PBEsol on r²SCAN+rVV10 geometries predicts that SrZrO3 (perovskite) with vacancy concentrations of 1/8 V_Zr and 2/8 V_O per formula unit (most stable configuration found, fully relaxed, P1 symmetry, pseudocubic a ≤ b ≤ c) (remark: not checked against measurements; the perovskite cell is partly reconstructed) has a mean Born effective charge Z*_aa of Sr of 2.50 e, an average Born dynamical charge of Sr along b of 2.45 e, a mean strontium Born dynamical charge along c of 2.48 e, a mean Born effective charge Z*_aa of Zr of 5.25 e, an average Born dynamical charge of Zr along b of 5.23 e and a mean zirconium Born dynamical charge along c of 5.03 e.